With DFT (PBE), we obtain for the InSn (10-10) surface in P6<sub>3</sub>/mmc, no. 194 (8.0 Å thick) a surface energy σ of 0.31 J/m².

With DFT (PBEsol), we obtain for the (1 0 1) surface of beta-copper(I) tetraiodomercurate(II) (11.1 Å thick) a surface energy σ of 0.16 J/m².

Calculations on the B1 scandium phosphide (1 1 0) surface (7.4 Å thick) with DFT (PBEsol) yield a surface energy σ of 1.70 J/m².

Calculations on the (11-20) surface of TiMoN2 in P-6m2 (4.3 Å film) with DFT (PBE) (remark: doubtful: it includes the strain energy of another functional's geometry) yield a surface energy σ of 2.64 J/m².

Calculations on the zinc-blende gallium bismuthide (1 1 0) surface in F-43m, no. 216 (9.0 Å thick) with DFT (PBEsol) yield a surface energy σ of 0.41 J/m².

With r2SCAN meta-GGA, we obtain for the Al<sub>3</sub>P<sub>2</sub>As (11-20) surface in P3m1, no. 156 (7.8 Å thick) (remark: doubtful: it includes the strain energy of another functional's geometry) a surface energy σ of 0.96 J/m².

With BLYP, we obtain for the ordered Ba<sub>0.5</sub>Ca<sub>0.5</sub>Si<sub>2</sub> (1 1 0) surface in C222<sub>1</sub>, no. 20 (6.5 Å thick) (remark: doubtful: it includes the strain energy of another functional's geometry) a surface energy σ of 0.36 J/m².

With PET-OMat-S (machine-learned potential), we obtain for the (110) surface of Ru2IrNi2Al5 in P4mm (4.2 Å film) a surface energy σ of 1.96 J/m².

With DFT (PBE), we obtain for the AgIn (1 0 0) surface in C2/m, no. 12 (14.4 Å thick) a surface energy σ of 0.43 J/m².

Calculations on the LiNbO3-type lithium osmate (11-20) surface in R3c, no. 161 (7.6 Å thick) with DFT (PBEsol) yield a surface energy σ of 1.41 J/m².

With DFT-LDA, we obtain for the LaNi<sub>2</sub>P<sub>2</sub> (1 0 0) surface in I4/mmm, no. 139 (4.0 Å thick) a surface energy σ of 1.61 J/m².

Calculations on the cubic double perovskite Ba<sub>2</sub>CaMoO<sub>6</sub> (1 1 0) surface (12.0 Å thick) with DFT (PBE) yield a surface energy σ of 0.80 J/m².

Calculations on the La<sub>2</sub>NiS<sub>4</sub> (1 0 0) surface in I4/mmm, no. 139 (4.7 Å thick) with MACE-MPA-0 (machine-learned potential) yield a surface energy σ of 0.36 J/m².

Calculations on the TiNbO<sub>4</sub> (1 0 0) surface in Cmmm, no. 65 (10.0 Å thick) with r2SCAN meta-GGA (remark: doubtful: it includes the strain energy of another functional's geometry) yield a surface energy σ of 1.03 J/m².

With DFT-LDA, we obtain for the zinc-blende magnesium selenide (1 1 0) surface in F-43m, no. 216 (16.8 Å thick) (remark: doubtful: it includes the strain energy of another functional's geometry) a surface energy σ of 0.57 J/m².

Calculations on the (10-10) surface of wurtzite ZnS in P63mc (16.4 Å film) with DFT (PBE) (remark: doubtful: it includes the strain energy of another functional's geometry) yield a surface energy σ of 0.38 J/m².